Simulation summary

| compound | case | functional | remark | result |
|---|---|---|---|---|
| gas-phase reaction SiH2(NMe2)2 → SiH(NMe2)2 + H | - | PBE0-D3(BJ) | - | bond dissociation enthalpy at 298 K 364.9 kJ/mol; reaction entropy at 298 K and 1 bar 124 J/(mol K) |
| the gas-phase reaction AlCl2(OEt) → AlCl(OEt) + Cl | - | r2SCAN-D4//PBE0-D3(BJ) | not checked against measurements | bond dissociation enthalpy at 298 K 480.9 kJ/mol |
| gas-phase reaction PMe2(OH) → PMe2 + OH | - | PBE0-D3(BJ) | not checked against measurements | bond dissociation enthalpy at 298 K 388.7 kJ/mol; reaction entropy at 298 K and 1 bar 157 J/(mol K) |
| gas-phase reaction InF3(PH3) → InF3 + PH3 | - | PBE0-D3(BJ) | this method missed its lab check | bond dissociation enthalpy at 298 K 85.3 kJ/mol; reaction entropy at 298 K and 1 bar 126 J/(mol K) |
| gas-phase reaction Si(NH2)2(NMe2)2 → Si(NH2)(NMe2)2 + NH2 | - | r2SCAN-D4//PBE0-D3(BJ) | not checked against measurements | bond dissociation enthalpy at 298 K 435.3 kJ/mol |
| gas-phase reaction Ti(NMe2)3(dmp) → Ti(NMe2)3 + dmp | dmp: 3-dimethylaminopropyl | ωB97M-V//PBE0-D3(BJ) | not checked against measurements; unsure, as CCSD(T) disagrees | bond dissociation enthalpy at 298 K 267.8 kJ/mol; Gibbs energy of reaction at 298 K and 1 bar 196 kJ/mol; Gibbs energy of reaction at 500 K and 1 bar 148 kJ/mol; Gibbs energy of reaction at 700 K and 1 bar 101 kJ/mol |
| gas-phase reaction YCl3(SMe2) → YCl3 + Me2S | - | CCSD(T)//PBE0-D3(BJ) | not checked against measurements | bond dissociation enthalpy at 298 K 123.9 kJ/mol |
| gas-phase reaction ZrCl3(NHEt) → ZrCl3 + NHEt | - | ωB97M-V//PBE0-D3(BJ) | not checked against measurements | bond dissociation enthalpy at 298 K 392.6 kJ/mol; Gibbs energy of reaction at 298 K and 1 bar 343 kJ/mol; Gibbs energy of reaction at 500 K and 1 bar 307 kJ/mol; Gibbs energy of reaction at 700 K and 1 bar 272 kJ/mol |
| gas-phase reaction BiCl2(OMe) → BiCl2 + OMe | - | r2SCAN-D4//PBE0-D3(BJ) | not checked against measurements | bond dissociation enthalpy at 298 K 239.5 kJ/mol |
| gas-phase reaction TeH(OH) → TeH + OH | - | ωB97M-V//PBE0-D3(BJ) | not checked against measurements; spin-orbit coupling is treated only roughly | bond dissociation enthalpy at 298 K 245.5 kJ/mol; Gibbs energy of reaction at 298 K and 1 bar 208 kJ/mol; Gibbs energy of reaction at 500 K and 1 bar 183 kJ/mol; Gibbs energy of reaction at 700 K and 1 bar 158 kJ/mol |
| gas-phase reaction La(NCO)3 → La(NCO)2 + NCO | - | CCSD(T)//PBE0-D3(BJ) | not checked against measurements | bond dissociation enthalpy at 298 K 502.6 kJ/mol |
| gas-phase reaction BCl2(NMe2) → BCl(NMe2) + Cl | - | ωB97M-V//PBE0-D3(BJ) | not checked against measurements | bond dissociation enthalpy at 298 K 510.6 kJ/mol; Gibbs energy of reaction at 298 K and 1 bar 467 kJ/mol; Gibbs energy of reaction at 500 K and 1 bar 437 kJ/mol; Gibbs energy of reaction at 700 K and 1 bar 407 kJ/mol |
| gas-phase reaction MoCp(allyl)(CO)2 → MoCp(allyl)(CO) + CO | - | r2SCAN-D4//PBE0-D3(BJ) | this method missed its lab check; a ground state's spin is unsure | bond dissociation enthalpy at 298 K 228.8 kJ/mol |
| gas-phase reaction AuMe3(CO) → AuMe3 + CO | - | ωB97M-V//PBE0-D3(BJ) | this method missed its lab check | bond dissociation enthalpy at 298 K 93.4 kJ/mol; Gibbs energy of reaction at 298 K and 1 bar 46 kJ/mol; Gibbs energy of reaction at 500 K and 1 bar 13 kJ/mol; Gibbs energy of reaction at 700 K and 1 bar -19 kJ/mol |
| gas-phase reaction CH2I2 → CH2I + I | - | ωB97M-V//PBE0-D3(BJ) | - | bond dissociation enthalpy at 298 K 202.4 kJ/mol; Gibbs energy of reaction at 298 K and 1 bar 161 kJ/mol; Gibbs energy of reaction at 500 K and 1 bar 133 kJ/mol; Gibbs energy of reaction at 700 K and 1 bar 104 kJ/mol |
| the gas-phase reaction GeCl2(PH3) → GeCl2 + PH3 | - | ωB97M(2)//PBE0-D3(BJ) | not checked against measurements | bond dissociation enthalpy at 298 K 36.1 kJ/mol |
| gas-phase reaction SiF4(C2H4) → SiF4 + C2H4 | - | ωB97M-V//PBE0-D3(BJ) | not checked against measurements; a ligand is only loosely held | bond dissociation enthalpy at 298 K 5.4 kJ/mol; Gibbs energy of reaction at 298 K and 1 bar -22 kJ/mol; Gibbs energy of reaction at 500 K and 1 bar -44 kJ/mol; Gibbs energy of reaction at 700 K and 1 bar -67 kJ/mol |
| gas-phase reaction AlMe2(tBu) → AlMe2 + tBu | - | ωB97M(2)//PBE0-D3(BJ) | not checked against measurements | bond dissociation enthalpy at 298 K 296.9 kJ/mol |
| gas-phase reaction Ga(OEt) → Ga + OEt | - | CCSD(T)//PBE0-D3(BJ) | not checked against measurements | bond dissociation enthalpy at 298 K 400.5 kJ/mol |
| gas-phase reaction Te(hmds)2 → Te(hmds) + hmds | hmds: bis(trimethylsilyl)amido | PBE0-D3(BJ) | not checked against measurements | bond dissociation enthalpy at 298 K 234.9 kJ/mol; reaction entropy at 298 K and 1 bar 252 J/(mol K) |
| the gas-phase reaction Sr(NEt2)2 → Sr(NEt2) + NEt2 | - | ωB97M-V//PBE0-D3(BJ) | not checked against measurements | bond dissociation enthalpy at 298 K 269.1 kJ/mol; Gibbs energy of reaction at 298 K and 1 bar 220 kJ/mol; Gibbs energy of reaction at 500 K and 1 bar 183 kJ/mol; Gibbs energy of reaction at 700 K and 1 bar 147 kJ/mol |
| gas-phase reaction SiCl3(NMe2) → SiCl2(NMe2) + Cl | - | PBE0-D3(BJ) | - | bond dissociation enthalpy at 298 K 449.3 kJ/mol; reaction entropy at 298 K and 1 bar 142 J/(mol K) |
| gas-phase reaction TaEtF4 → TaF4 + Et | - | CCSD(T)//PBE0-D3(BJ) | - | bond dissociation enthalpy at 298 K 277.2 kJ/mol |
| gas-phase reaction MoO(NEtMe)4 → MoO(NEtMe)3 + NEtMe | - | ωB97M(2)//PBE0-D3(BJ) | not checked against measurements | bond dissociation enthalpy at 298 K 174.9 kJ/mol |